Simulation summary

At the PBEsol on r2SCAN+rVV10 geometries level, rutile TiO2 with 1 Zr for Ti in 8 formula units ((110) film at -2% biaxial strain, space group Imm2, the ideal rutile cell's axes a ≤ b) (remark: not checked against measurements; for one orientation of the dopants) shows an average BEC of O along a of -3.03 e, an average Born dynamical charge of O along b of -3.03 e and a mean Z*<sub>cc</sub>(O) of -3.68 e.
According to r2SCAN+rVV10, the reaction Hf-O + CH3OH → Hf-OCH3 + H-O of one molecule with one Hf-O bond in HfO<sub>2</sub> with an amorphous structure (one 1.92 Å bond screened for a low transition-state energy, first shell of attacked Hf: 7 O, of leaving O: 2 Hf at 113° from the bond, before the molecule is introduced) (remark: a learned potential made the glass) has a net atomic charge on the attacked Hf (Bader) of 2.59 e and a net Bader charge on the departing O of -1.23 e.
According to PBEsol on HSE06 geometries, interstitial hafnium (Hf<sub>i</sub>) in silicon-I (charge 0, spin 1, about C3v symmetry, nucleus: Si with 4 Si at 2.35 to 2.36 Å, 5.95 Å from the atom with the most spin, mean of 6 alike) (remark: the ground state is unsure; sensitive to the k-mesh) has an integrated spin magnetization in the atom's Voronoi volume of 0.010 electrons.
At the PBEsol (partly with r2SCAN force constants) + T-matrix and Boltzmann transport level, scandium incorporated on the silicon sublattice (Sc<sub>Si</sub>) in 3C-silicon carbide [F-43m] (defects of charge -1, ignoring scattering from mobile carriers) (remark: the same calculation in r2SCAN missed its lab check on dopants that give free carriers; the defect's scattering is probably a little low; may not be converged in the phonon mesh; from a small supercell, whose images affect the defect strongly) shows a lattice thermal conductivity at 300 K for a defect concentration of 1 × 10¹⁷ cm⁻³ of 481 W/m-K, a κ<sub>ph</sub> (T = 300 K, n<sub>def</sub> = 1 × 10¹⁸ cm⁻³) of 468 W/m-K, a 300 K lattice thermal conductivity at a defect density of 1E19 cm-3 of 394 W/m-K, a lattice thermal conductivity κ<sub>L</sub> (300 K, 1e20 defects/cm³) of 236 W/m-K and a phononic thermal conductivity at 300 K with 1 × 10²¹ defects per cubic centimetre of 105 W/m-K.
According to harmonic transition-state theory on r2SCAN+rVV10//rev-vdW-DF2, the step Rh(c-CCHCHCHCH)(C<sub>2</sub>H<sub>4</sub>)<sub>2</sub>(ad) → Rh(C<sub>2</sub>H<sub>4</sub>)<sub>2</sub>(ad) + c-CCHCHCHCH(ad) at the Al/Rh-terminated (110) face of RhAl (remark: the same calculation in rev-vdW-DF2 missed its lab check on barriers) has a log10(k<sub>1</sub>/s⁻¹), forward step, T = 200 °C of 6.3, a log10(k<sub>1</sub>/s⁻¹), forward step, T = 300 °C of 7.5, a log10(k<sub>1</sub>/s⁻¹), forward step, T = 400 °C of 8.4 and a log10 of the backward rate constant in site⁻¹ s⁻¹ at 300 °C and unit coverages of 8.0.
At the r2SCAN ΔSCF on r2SCAN+rVV10 geometries level, a C atom (in C6H18HfN3; bonded to 3 H and N; one of 2 alike) of the adsorbed product of the step O-Hf(NEtMe)3* + NH3 → O-Hf(NH2)(NEtMe)2* + HNEtMe (earlier: Hf(NEtMe)4 binds at O-H and loses NEtMe as HNEtMe) on (101) surface of α-cristobalite SiO<sub>2</sub> with a single-silanol density of 4.9 nm⁻² (adsorbed at an areal density of 0.61/nm²) (remark: its lab check passed, but had no case like this; the product may have lower forms) shows a C 1s BE (vs. E<sub>vac</sub> of the adsorbate-free surface, one-point calibration to experiment) of 290.75 eV.
At the r2SCAN+rVV10 level, the band of the Si-H stretch of SiH3 bonded to N (2 modes per cell) at the reacting site after the step N-H* + SiH3(NiPr2) → N-SiH3* + HNiPr2 on β-Si<sub>3</sub>N<sub>4</sub>(0001) with NH<sub>2</sub> and NH coverages of 6.0 and 6.0 nm⁻² (slab model with a cell area of 1.5 nm²) (remark: not checked against measurements; the product may have lower forms) shows an IR band intensity per simulation cell (electric field along the surface normal) of 62 km/mol.
At the rev-vdW-DF2 level, the Si-terminated IrSi(011) surface with adsorbed C atoms (lattice axes b < a < c) (periodic surface cell of 1.57 square nanometres) shows a work function at a coverage of 0.6 per nm² of 5.01 eV, a Bader net charge per adsorbed species (mean) at 0.6/nm² of -1.60 e, a work function at a coverage of 2.5 per nm² of 5.16 eV and a Bader net charge per adsorbed species (mean) at 2.5/nm² of -1.61 e.
According to optB88-vdW//rev-vdW-DF2, the reaction RuCp2* → Ru(cyclo[CCHCHCHCH])(Cp)* + H* on Ru(0001) precovered with 7.5 NH per nm² (periodic surface cell of 1.59 square nanometres) (remark: the same calculation in rev-vdW-DF2 missed its lab check on clean surfaces' barriers; any barrier to entering the layer is left out) has an E<sub>TS</sub> relative to the gas-phase reactant of -0.32 eV.
According to r²SCAN, an In atom (bonded to 5 O; 3.99 Å from the defect) (the lower in coupling of 2 such) at an O vacancy (charge +2; the missing O was bonded to 2 In, 1 Ga and 1 Zn; nearest metals Ga at 2.1 Å, In at 2.3 Å, Zn at 2.5 Å, In at 2.7 Å and Ga at 3.6 Å) in amorphous mixed oxide of indium, gallium and zinc in the atomic proportions 1:3:2 (remark: such values missed their lab check, which had only other elements; a learned potential made the glass; includes a lasting rearrangement of the glass) has an indium-115 quadrupolar coupling C_Q of -285 MHz and an electric-field-gradient (EFG) asymmetry η of 0.09.
At the GGA-PBEsol level, AlN (wurtzite, P6_3mc) (ε = -2% (biaxial), (0001) film, collective wurtzite-to-wurtzite inversion via the layered-hexagonal geometry) shows a spontaneous polarization P<sub>s</sub> (half the switched charge along c) of 143.8 μC/cm².
According to r2SCAN-D4//ωB97X-D3(BJ), gaseous NbO(OH)2 (name: dihydroxooxoniobium) (remark: not checked against measurements) has an ionization energy without geometry relaxation of 7.88 eV, an adiabatic ionization potential of 7.55 eV, a vertical first electron affinity of 0.60 eV, an adiabatic electron affinity EA_ad of 0.78 eV and a VDE of the anion of 0.83 eV.
According to ωB97M-V//ωB97X-D3(BJ), the complexed product pair [W(NH<sub>2</sub>)Cl<sub>4</sub>···SiCl(NH<sub>2</sub>)<sub>3</sub>] from the reaction of WCl<sub>5</sub> with Si(NH<sub>2</sub>)<sub>4</sub> in the gas phase (doublet; second reactant: a molecular model of an amino group; surface modeled: silicon nitride) (remark: not checked against measurements; strong spin-orbit coupling is left out) has an enthalpy relative to the separated reactants at 298 K of -149.7 kJ/mol.
According to HSE, Rh on C's site in C [Fd-3m] has a spectral width of the emission at T = 300 K (h⁺ capture, initial q = 0) of 0.42 eV.
According to r2SCAN+rVV10, COS adsorbed on bare Rh(111) (coverage 1.01 per nm², intact) (remark: this method missed its lab check; at best metastable, as a reacted form is lower in r2SCAN+rVV10) has an adsorbate binding energy E<sub>b</sub> (more negative = stronger binding) of -0.83 eV.
According to RPBE//rev-vdW-DF2, the reaction NH2* → NH* + H* on Ni/Si-terminated NiSi(111) (remark: not checked against measurements) has a reaction energy with each species adsorbed separately of -0.06 eV.
According to ωB97X-D3(BJ), the MoO<sub>2</sub>I<sub>2</sub> + SiH(CH<sub>3</sub>)<sub>3</sub> → MoH(O)<sub>2</sub>I + SiI(CH<sub>3</sub>)<sub>3</sub> TS (ligand exchange, gas phase) (on the singlet surface) has a length of the developing silicon–iodine bond of 2.84 Å and a Mayer bond order (MBO) of the Si–I bond being formed of 0.49.
According to r2SCAN-D4/SMD//B3LYP-D4, Si–O bond cleavage in Si(OSiH<sub>3</sub>)<sub>2</sub>F-OSiH<sub>3</sub> (a cluster model of SiO<sub>2</sub>) by H<sub>2</sub>SO<sub>4</sub> in aqueous solution (3 additional explicit water molecules, 1 M preassociated etchant, associative pathway) (remark: this method missed its lab check; in ωB97M-V/SMD it lies below a neighboring minimum, so is no barrier from that side) has a Gibbs free energy of the second transition state (H transfer) relative to the separated reactants at 25 °C of 65.5 kJ/mol and a Gibbs free energy of TS3 (Si-O bond cleavage) relative to the separated reactants at 25 °C of 74.7 kJ/mol.
At the r2SCAN+rVV10//rev-vdW-DF2 level, the conversion of adsorbed CH<sub>2</sub>C(CH)N and adsorbed oxygen into adsorbed CHC(CH)N and adsorbed OH on Mo(111) (remark: the same calculation in rev-vdW-DF2 missed its lab check) shows a barrier height from the separately adsorbed reactants of 1.70 eV.
At the r2SCAN on HSE06 geometries level, the vacancy–chlorine complex (V<sub>Al</sub>–Cl<sub>O</sub>) in sapphire (aluminum oxide) (charge -1, spin 1/2, about C1 symmetry, nucleus: Al with 6 O at 1.82 to 1.99 Å, 1.93 Å from the atom with the most spin) (remark: the isotropic part lacks core polarization) shows an isotropic ²⁷Al HFCC of -19.7 MHz and a ²⁷Al dipolar hyperfine coupling b (A<sub>∥</sub> = a<sub>iso</sub> + 2b) of 0.84 MHz.
According to r2SCAN+rVV10, AlCl3 adsorbed on hydroxylated anatase TiO2(001), with 4.7 terminal OH per nm² (coverage 0.78 per nm², intact) (remark: the real surface's reconstruction is left out) has a d<sub>min</sub>(Al_ads-O_surf) of 1.81 Å, a shortest H···Cl hydrogen-bond distance (surface O-H donor) of 2.27 Å and a largest change in Al-Cl bond length on adsorption of 0.068 Å.
According to r2SCAN-D4/SMD//B3LYP-D4, the B(OH)<sub>2</sub>-OSi(OH)<sub>3</sub> + H<sub>3</sub>O⁺ acid hydrolysis reaction in water (B-O cleavage, borosilicate glass cluster model) (1 further explicit water, etchant at 1 mol/L, associative path) (remark: this method missed its lab check; with so few waters the separated reactants lie too high, so the etchant seems too reactive) has a free energy of the pre-reaction complex with respect to the isolated reactants at 25 °C of 16.2 kJ/mol, a ΔG‡(TS1) vs. separated reactants (B–O formation, 25 °C) of 55.8 kJ/mol, a Gibbs free energy of the first intermediate (adduct) relative to the separated reactants at 25 °C of 47.2 kJ/mol, a G<sub>rel</sub> of intermediate 2 (adduct, 25 °C, reference: reactants at infinite separation) of 72.0 kJ/mol, a Gibbs energy ΔG at 25 °C of transition state 3 (boron–oxygen bond cleavage accompanied by hydrogen transfer) referenced to infinitely separated reactants of 72.3 kJ/mol and a G<sub>rel</sub> of the product complex (25 °C, reference: infinitely separated reactants) of 31.8 kJ/mol.
According to r2SCAN-D4/SMD//B3LYP-D4, the aqueous cleavage of the Ge-O bond of Ge(OGeH3)(OH)2-OGeH3 (a cluster model of GeO2) by HF (3 further explicit waters, etchant at 1 mol/L, associative path) (remark: this method missed its lab check; the change with temperature is unreliable) has a log10 of the per-bond transition state theory rate in s⁻¹ at 80 °C in 1 M etchant of 6.4.
According to r2SCAN+rVV10, one Fe atom on free-standing monolayer 1H-MoS2 with a 21.8° tilt boundary of pentagons and heptagons, with Mo-Mo bonds (remark: not checked against measurements; leaving the opening costs more) has an energy barrier for passing through the monolayer from the landing site of 0.84 eV.
According to LAK on r2SCAN geometries, an O atom (bonded to 2 Ga and 1 Zn at 1.81 to 1.98 Å) in a-GaZnO (Ga:Zn = 1:2) (quenched sample no. 2, free of defects) (remark: such values missed their lab check; a learned potential made the glass) has a ¹⁷O quadrupole coupling C_Q (eQV_zz/h) of 5.06 MHz.
At the RPBE level, an adsorbed copper cluster of 5 atoms on clean RuO<sub>2</sub>(110) (lowest-lying isomer found, unreacted with the support) (remark: the same calculation in r2SCAN+rVV10 missed its lab check; the slab's magnetism may be an artefact) shows an energy released per atom when isolated adatoms aggregate into the cluster (positive if exothermic) of 0.79 eV, an E<sub>detach</sub> (one atom to an isolated adatom) of 1.09 eV, a ΔE per atom relative to bulk metal of 0.54 eV, an average energy per atom needed to remove all atoms of the cluster from the surface to vacuum as free atoms of 2.50 eV and a binding energy relative to separate adsorbed clusters of 3 and 2 atoms (positive if bound) of 0.80 eV.
According to HSE06 ΔSCF, an O atom (bonded to 2 Si at 1.60 to 1.61 Å with an angle of 150°; 2.4 Å from the defect's centre; 6.4 Å into the amorphous SiO2 from the interface) at an O vacancy (charge 0; 5.9 Å into the amorphous SiO2 from the interface) in a stack of amorphous Al2O3 on amorphous SiO2 (remark: atoms' shifts narrowly missed their lab check; one small model of the interface) has an O 1s core-level shift relative to the same atom in the defect-free structure of -0.28 eV.
At the LAK on r2SCAN geometries level, a Ga atom (bonded to 4 O; 2.47 Å from the defect) at interstitial H (charge -1; as a hydroxyl; nearest metals Ga at 2.5 Å, Zn at 2.5 Å, Ga at 2.9 Å, Zn at 2.9 Å and Zn at 3.2 Å) in InGaZnO<sub>4</sub> in a low-density amorphous state at 4.75 g/cm³ (remark: such values missed their lab check; a learned potential made the glass; metals trap two of the electrons, and in HSE06 such forms are almost never as stable as charge +1; includes a lasting rearrangement of the glass) shows a gallium-71 quadrupolar coupling C_Q of 18.6 MHz.
According to r2SCAN+rVV10 with HSE06 band edges + a polaron self-interaction correction, Be on B's site in h-BN [P63/mmc] (in the growth that favours it most, with chemical potentials relative to the elements of -1.41 eV for Be and -1.77 eV for B) (remark: not checked against measurements) has a defect formation energy of the 0 charge state for E<sub>F</sub> at the valence band edge of 3.01 eV.
According to rev-vdW-DF2, MoOCl<sub>4</sub> adsorbed on (112)-oriented, Si-terminated tetragonal MoSi<sub>2</sub> after prior adsorption of 19.4 Mo atoms/nm² (periodic surface cell of 1.24 square nanometres) (remark: the surface itself rearranges; the layer rearranges into a lower form than its reference; an adsorbed state may be short-lived; it may split as it lands) has a q<sub>ads</sub> (Bader) of -1.99 e, an adsorption-induced work function change of 1.02 eV and a highest unscaled harmonic adsorbate frequency ω<sub>max</sub> of 537 cm-1.
At the r2SCAN+rVV10 level, an unsupported (110) nanosheet comprising 6 cationic layers of t-ZrO<sub>2</sub> (P42/nmc) (3.6 × 3.6 × 5.2 Å cell setting, +3% equibiaxial strain, adsorbate-free, no symmetry breaking allowed) (remark: not checked against measurements; keeps its phase only while its symmetry is held; the k-mesh can miss a band edge) shows an ionisation energy I (mean of top and bottom faces) of 7.02 eV, a mean electron affinity of the two faces of 3.74 eV and a calculated bandgap energy (counting any surface states) of 3.28 eV.
According to HSE, intralayer N interstitial in free-standing monolayer 1T-SnSe<sub>2</sub> (remark: the same atoms are lower as another defect; such values missed their lab check) has a transition level ε(+/0) measured from the VBM of 0.51 eV, a donor ionization energy (+/0) of 1.01 eV, a CTL (+1/0) w.r.t. vacuum of -6.06 eV, an acceptor ionization energy (0/-) of 1.04 eV, a transition level ε(0/-) measured down from the CBM of 0.48 eV and a CTL (0/-1) w.r.t. vacuum of -5.54 eV.